crystal; symmetry; theory; remark; E_form [eV atom⁻¹]
Mg3HfTi2N6; C2/m; r²SCAN; -; -1.6
La₂CrCoO₆; R3̄, no. 148; GGA-PBEsol; doubtful; -2.6
Cs₃ClBr₂; P3̄m1, no. 164; WC; -; -1.9
Lu2SiO5; C2/c; r²SCAN; -; -3.4
BeZn2Ge3As6; C2; r²SCAN; -; -0.2
AlGeO₃; P3̄1m, no. 162; r²SCAN; -; -2.5
MgZn₅Te₆; P3m1, no. 156; DFT-LDA; -; -0.3
TaAu; Cmcm; RPA@r²SCAN; -; 0.0
lanthanum scandate (LaScO₃); P6₃/mmc, no. 194; GGA-PBEsol; -; -3.5
Na₄Au₂PAs; Amm2, no. 38; HSE; -; -0.5
Mg₄La₂AlInO₂; I4/mmm, no. 139; r²SCAN; -; -1.2
ordered MoGe₀.₂₅Sn₀.₇₅; P4̄3m, no. 215; SCAN; doubtful: it includes the strain energy of another functional's geometry; 1.5
ZrNi3Si2; P6/mmm; GGA-PBEsol; -; -0.7
CdInPSe; R3m, no. 160; GGA-PBEsol; -; -0.4
ordered Hf₀.₇₅Ti₀.₂₅Se₂; P1, no. 1; rVV10; doubtful: it includes the strain energy of another functional's geometry; -1.1
In2Al2PAs3; R3m; BEEF-vdW; -; -0.3